Simulation summary

According to r2SCAN, rubidium tetratitanate (#12) has an average QTAIM charge of Rb of 0.87 e, an average QTAIM charge of Ti of 2.30 e and an average QTAIM charge of O of -1.22 e.

According to r²SCAN+rVV10, C10H14CoN4O8 (#2) has a Nv at 300 K of 6.9e+20 per cm³, a valence-band separation Ev1 − Ev2 within the VBM spin channel of 0.00 eV and an absolute VBM↑–VBM↓ separation of 0.17 eV.

At the r2SCAN level, Th3HgC (#221) shows a zz component of the Th electric-field-gradient tensor in its principal axis system of -75.9 ×10²¹ V/m², a (Vxx − Vyy)/Vzz at the Th site of 0.00, a Th quadrupolar coupling constant CQ (absolute value) of 5707 MHz, a highest Th NQR frequency of 1712 MHz, a zz component of the Hg electric-field-gradient tensor in its principal axis system of 0.00 ×10²¹ V/m² and a zz component of the C electric-field-gradient tensor in its principal axis system of 0.00 ×10²¹ V/m².

At the r2SCAN level, Ta2Fe (#139) shows a bulk modulus of 207 GPa.

At the r²SCAN+rVV10 level, GaH2Br5 (#1) shows an effective mass of electrons at an angle of 28° to the normal of the (100) plane of 0.80 m₀, a me* at 13° from [1−11] of 0.90 m₀ and a me* at 13° from [110] of 0.94 m₀.

At the r²SCAN+rVV10 level, NbBS (P-3m1) shows a real part of the dielectric function at 633 nm of 14 and an imaginary dielectric function ε2(633 nm) of 9.3.

At the r2SCAN level, Hf5Fe4In (P4/mmm) shows a ΔHf of -0.14 eV/atom.

At the r²SCAN+rVV10 shifted to the HSE06 gap level, CsKSiSe2S (C2/m) shows a static index of refraction (electronic only) of 1.98, an electronic part of the relative permittivity (εel) of 3.92, an index of refraction n for 589 nm light of 2.05, a static electronic birefringence of 0.140, a birefringence at a wavelength of 589 nm of 0.172 and a νd of 20.

At the r2SCAN level, Pd3CuZn6 (#11) shows a ρ × λ (worst axis) of 15.7 ×10⁻¹⁶ Ω m².

At the r²SCAN+rVV10 level, Nb2TeSe8 (#97) (remark: metallic, and in good metals electrons carry most of the heat) shows a K/G of 3.27, a vl of 2.72 km s⁻¹, a transverse acoustic velocity of 1.27 km s⁻¹, an average sound speed v_avg of 1.43 km s⁻¹, a Debye temp. of 143 K and a κL,min of 0.33 W/m·K.

According to r2SCAN, Ca4PtAu (#15) has a ħω_p of 2.93 eV, a square root of the mean-square Fermi velocity of 4.30 ×10⁵ m/s, a ρ0 × λ of 26.4 ×10⁻¹⁶ Ω m², a minimum unscreened plasma frequency of 2.46 eV, a Drude plasma energy (maximum over directions) of 3.51 eV and a ρ0λ along the best axis of 19.2 ×10⁻¹⁶ Ω m².

At the r2SCAN level, MnCu5Sn2 (P4/mmm) shows a hyperbolic bandwidth of 0.00 eV and a mean imaginary dielectric constant ε₂ due to interband transitions at wavelengths of 800 to 2500 nm of 42.